PBE predicts that AsGeMgP (R3m) (remark: doubtful) has a mean Fermi velocity of 3.186 10⁵ m/s.

PBEsol gives FeNi (Pmmn) (on the lattice of PdNi) (remark: doubtful) a mean Fermi velocity of 2.720 10⁵ m/s.

PBE gives CuNi₂Zn (Fm3̄m) a mean Fermi velocity of 5.974 10⁵ m/s.

WC gives mercury (Hg) (P6/mmm) a mean Fermi velocity of 10.41 10⁵ m/s.